DFT results

- LiMgHgP (space group F-43m): SCAN+rVV10 average electron effective mass 0.14 mₑ
- orthorhombic ordered Mg₀.₅Hg₀.₅S (space group Pmc2₁): HSE06 average electron effective mass 0.20 mₑ
- Li2SnO3 (space group Cmmm), +2.4% uniaxial strain along [100]: rigid-ion Morse (force field) energy relative to the unstrained structure 4.814 meV/atom, σ_uniaxial (tensile > 0) 5.931 GPa
- GeBi4Te7 (space group P-3m1), -2.4% uniaxial strain along [11-20]: GFN1-xTB (tight binding) lowest Γ-point phonon frequency excluding acoustic modes (imaginary reported as negative) -151.0 cm⁻¹
- 2H-VTe₂: HSE06+D3(BJ) highest spin moment of any atom 1.326 μB
- rhombohedral NiAuAl₂ (space group R3m): LDA mean atomic volume 14.4 Å³/atom
- Si2CGe (space group P-4m2), at 7.5 GPa: HSE06 DOS within ~0.2 eV of EF 0.109 states/eV per atom
- orthorhombic Ga₅N₂Sb₃ (space group Imm2): HSE06 formation enthalpy -0.04 eV/atom